Computed values

Crystal; Space group; Functional; Result; expt.
C₆H₆Br₂O₃; C2/c; r2SCAN+rVV10 shifted to the HSE06 gap; "b-axis refractive index at 589 nm 1.75; refractive index for 589 nm light polarised at an angle of 45° to the a-axis 1.78; refractive index n for 589 nm light polarised at 15° to the c axis 1.96"; -
KAg₂Be₂F₇; R32; r2SCAN shifted to the HSE06 gap; "n_o(589 nm) 1.53; real part of the refractive index for E ∥ c at 589 nm 1.50"; -
US2Cl2; C2/m; r2SCAN+rVV10 shifted to the HSE06 gap; "refractive index n for 589 nm light polarised at 34° to the c axis 2.09; refractive index for 589 nm light polarised at an angle of 12° to the a-axis 2.20; b-axis refractive index at 589 nm 2.27"; -
NaLi₂BeF₆; C2/c; r2SCAN shifted to the HSE06 gap; "refractive index n for 589 nm light polarised at 27° to the c axis 1.30; b-axis refractive index at 589 nm 1.30; refractive index for 589 nm light polarised at an angle of 55° to the a-axis 1.56"; -
RbLaSeS; R3m; r2SCAN+rVV10 shifted to the HSE06 gap; "n_o(589 nm) 2.34; real part of the refractive index for E ∥ c at 589 nm 2.20"; -
TlF₅; Cm; r2SCAN+rVV10 shifted to the HSE06 gap; "refractive index n for 589 nm light polarised at 11° to the c axis 1.54; b-axis refractive index at 589 nm 1.65; refractive index for 589 nm light polarised at an angle of 34° to the a-axis 1.75"; -
AmTe2O5Br; I4/mmm; r2SCAN+rVV10 shifted to the HSE06 gap; "n_o(589 nm) 2.33; real part of the refractive index for E ∥ c at 589 nm 2.17"; -
BaLa2Se4; I-42d; r2SCAN+rVV10 shifted to the HSE06 gap; "n_o(589 nm) 2.94; real part of the refractive index for E ∥ c at 589 nm 2.91"; -
KHI; R3m; r2SCAN+rVV10 shifted to the HSE06 gap; "n_o(589 nm) 1.77; real part of the refractive index for E ∥ c at 589 nm 1.78"; -
wurtzite BeO; -; r2SCAN shifted to the HSE06 gap; "n_o(589 nm) 1.68; real part of the refractive index for E ∥ c at 589 nm 1.70"; refractive index = 1.719 (hexagonal, at 589 nm, in the basal plane, 298 K), refractive index = 1.733 (single crystal, at 589 nm, along c, 298 K)
C15H12S4; P21212; r2SCAN+rVV10 shifted to the HSE06 gap; "refractive index n along [100] at λ = 589 nm 2.33; b-axis refractive index at 589 nm 2.29; real part of the refractive index for E ∥ c at 589 nm 1.86"; -
RbEuCl3; R3c; r2SCAN+rVV10 shifted to the HSE06 gap; "n_o(589 nm) 1.66; real part of the refractive index for E ∥ c at 589 nm 1.65"; -